DFT results

- amorphous SiO₂ with 4.1×10¹⁴ OH/cm², reaction O-H* + (O)2TaCl3* → (O)3TaCl2* + HCl (later ligand exchange; following O-H* + TaCl5 → O-TaCl4* + HCl and then O-H* + O-TaCl4* → (O)2TaCl3* + HCl; the grafted Ta is bonded to two O of the surface), 1.45 nm² surface cell: HSE06-D3(BJ)//r²SCAN+rVV10 (remark: r2SCAN+rVV10 missed its lab check on barriers; may be largely strain; one patch of a glass that a learned potential made) forward reaction barrier, Ea,fwd 1.21 eV, reverse reaction barrier relative to the adsorbed product state 0.57 eV
- Cl-covered Si(001)-2×1, reaction BH3(g) + Cl* → BH2* + HCl(g) (exchange with a surface group; the two bonds swap partners) at a surface Si atom, 2.36 nm² cell: HSE06-D3(BJ)//r²SCAN+rVV10 with a ωB97M-V cluster correction (remark: not checked against measurements) Ea (from the adsorbed state) 2.08 eV, transition-state energy relative to the separated reactants 1.89 eV, reverse barrier height measured from the adsorbed product state 1.48 eV, overall energy barrier including desorption (largest rise from any state to a subsequent one) 2.08 eV